[MS-B86bl] Zr3PtRhPdAlIn2 (Pm) (remark: doubtful: the cell and its end members may not have kept one structure): energy of mixing from Zr3Rh2PdAlIn2 and Zr3Pt2PdAlIn2 in the Amm2 structure = -7.065 meV/atom